DFT results

crystal & symmetry & functional & result & lab value \\
\hline
SbAsTe$_3$ & R3m & r2SCAN+D4 & mass density 6.26 g/cm³; decomposition energy (negative if stable) 16 meV atom⁻¹ & - \\
intermetallic BaPd$_4$CuPb$_3$ & Cmcm & r²SCAN & volume 23 Å^3/atom & - \\
Na2SnB3 & R-3m & r²SCAN & net magnetic moment μ 0.0 μB/atom & - \\
pyrite-type NiSe2 & Pa-3 & r²SCAN & mass density 6.55 g/cm³; decomposition energy (negative if stable) -36 meV atom⁻¹; atomisation energy per atom 3.56 eV/atom & density 6.72 g/cm³ (pyrite, powder, 298 K, pycnometry) \\
intermetallic Ba$_4$Au$_3$Tl & Im$\bar{3}$m & GGA-PBE & volume 34 Å^3/atom & - \\
Cs$_3$Cu$_3$Sb$_2$ (cesium copper antimonide) & R$\bar{3}$m & r²SCAN & mass density 4.93 g/cm³; decomposition energy (negative if stable) 88 meV atom⁻¹; atomisation energy per atom 2.64 eV/atom & - \\
CsCo$_2$Te$_2$ (cesium cobalt telluride) & Cmmm & r²SCAN & volume 28 Å^3/atom & - \\
ordered Ta$_{0.4}$Nb$_{0.6}$Te$_2$ & P$\bar{3}$m1 & r2SCAN+D4 & net magnetic moment μ 0.1 μB/atom & - \\